- bare α-Al2O3(0001), reaction SiH2(NHtBu)2 → SiH2(NHtBu)* + NHtBu* (dissociative adsorption), 1.37 nm² cell: transition-state theory on HSE06-D3(BJ)//r2SCAN+rVV10 (remark: r2SCAN+rVV10 missed its lab check on barriers) base-10 logarithm of the forward reaction rate constant (s⁻¹) from the adsorbed complex at 100 °C 3.9, base-10 logarithm of the forward reaction rate constant (s⁻¹) from the adsorbed complex at 200 °C 5.9, base-10 logarithm of the forward reaction rate constant (s⁻¹) from the adsorbed complex at 300 °C 7.2, base-10 logarithm of the forward reaction rate constant (s⁻¹) from the adsorbed complex at 400 °C 8.1
- wurtzite ZnO, Li_Zn–Mg_Zn complex, charge 0, spin 1/2, about Cs symmetry, nucleus: O with 3 Zn at 2.01 to 2.02 Å, with the most spin: r2SCAN on HSE06 geometries (remark: in a test radical the isotropic part was over 25% off the all-electron value) ¹⁷O isotropic hyperfine coupling constant -38.3 MHz, ¹⁷O anisotropic hfi parameter (A∥ − a)/2 -48.1 MHz